## Si2Te3 (silicon sesquitelluride) (No. 5)
r²SCAN results
incompressibility: 12 GPa

## HfTaWB2 (P4/mbm)
r²SCAN results
remark: metallic, and in good metals electrons carry most of the heat
Debye sound velocity: 3.97 km/s
fastest elastic wave speed in any crystal direction: 6.05 km/s
minimum acoustic velocity v_min over all propagation directions: 3.31 km/s
acoustic impedance Z (polycrystal): 87.4 MRayl
amorphous limit of the lattice thermal conductivity at 300 K from the Cahill model: 1.14 W m⁻¹ K⁻¹

## IrOsGeP3 (No. 6)
HSE06 results
V/N: 15 A^3/atom

## Pt8Te (No. 139)
r2SCAN+rVV10 results
crystallographic density Dx: 19.68 g/cm3
energy relative to competing phases: 110 meV per atom
cohesive energy: 5.63 eV per atom
total DOS at the Fermi energy: 0.93 per eV per atom